Simulation summary

an isolated W adatom on Ru(0001) with 25% Sn in the top layer was studied in PBEsol (remark: the added element's arrangement is assumed), where its d_min(adatom–Ru) at the lowest-energy adsorption site equals 2.32 Å, its had at the global-minimum site (zero at the clean surface's outermost atom) equals 1.15 Å, its Bader charge at the most stable site equals 0.43 e and its adatom spin moment magnitude (Hirshfeld) at the preferred adsorption site equals 0.00 μB.